Calculated properties

formula & symmetry & case & functional & remark & A$_{dip}$(⁴⁷Ti) (A∥ = A$_{iso}$ + 2A_dip) [MHz] \\
\hline
aluminum nitride & - & Ti-for-Al substitution neighboring a Si-for-Al substitution, charge 0, spin 1, about C1 symmetry, nucleus: Ti with 4 N at 2.06 to 2.18 Å, part of the defect and with the most spin & DD-PBE0 on HSE06 geometries & transition-metal guests' couplings missed their lab check; the orbital term is left out, and may be large & -3.45 \\
ordered Hf$_{0.5}$Zr$_{0.5}$O$_2$ & Pc & H interstitial neighboring a Ti-for-Hf substitution, polar orthorhombic phase, Hf and Zr in alternate (001) planes, charge -2, spin 1/2, about C1 symmetry, nucleus: Ti with 7 O at 2.05 to 2.51 Å, part of the defect and with the most spin & HSE06 & transition-metal guests' couplings missed their lab check; the orbital term is left out, and may be large & 17.4 \\
4H-silicon carbide & - & Ti-for-Si substitution neighboring a Cl-for-C substitution, 4H polytype, charge 0, spin 1/2, on the quasi-cubic site of C and the quasi-cubic site of Si, about Cs symmetry, nucleus: Ti with 4 C at 1.96 to 2.39 Å, 1 Cl at 2.41 Å and 1 Si at 2.64 Å, part of the defect and with the most spin & DD-PBE0 on HSE06 geometries & transition-metal guests' couplings missed their lab check; the ground state is unsure; the orbital term is left out, and may be large & 11.4 \\
magnesia & - & Ti-for-Mg substitution neighboring an Al-for-Mg substitution, charge +1, spin 1, about C2v symmetry, nucleus: Ti with 6 O at 2.14 to 2.17 Å, part of the defect and with the most spin & DD-PBE0 on HSE06 geometries & transition-metal guests' couplings missed their lab check; the orbital term is left out, and may be large & -6.11 \\
β-silicon nitride & - & Ti-for-Si substitution neighboring a P-for-Si substitution, charge -2, spin 1/2, about C1 symmetry, nucleus: Ti with 4 N at 1.93 to 1.99 Å, part of the defect and with the most spin & HSE06 & transition-metal guests' couplings missed their lab check; the orbital term is left out, and may be large & -15.2 \\
rutile (titania) & - & Pt-for-Ti substitution, charge -1, spin 1/2, about D2h symmetry, nucleus: Ti with 6 O at 1.91 to 2.01 Å, 2.95 Å from the atom with the most spin, mean of 2 alike & PBEsol on HSE06 geometries & hardly checked against measurements for such a metal; the orbital term is left out, and may be large & -0.49 \\